Calculated properties

HSE06 on r²SCAN geometries run on amorphous 4:2:3 indium-gallium-zinc oxide, Zn atom (bonded to 4 O; 2.97 Å from the defect) at an O vacancy (charge +2; the missing O was bonded to 1 In, 1 Ga and 1 Zn; nearest metals Zn at 2.1 Å, Ga at 2.4 Å, In at 2.5 Å, In at 3.0 Å and Zn at 3.0 Å) (remark: such values missed their lab check; a learned potential made the glass) finished: quadrupole coupling C_Q of ⁶⁷Zn = 27.9 MHz
HSE06 on r²SCAN geometries run on a-GaZnO (Ga:Zn = 2:1), O atom (bonded to 3 Ga at 1.85 to 2.01 Å), melt-quench model no. 1, without defects (remark: such values missed their lab check; a learned potential made the glass) finished: quadrupole coupling C_Q of ¹⁷O = 4.97 MHz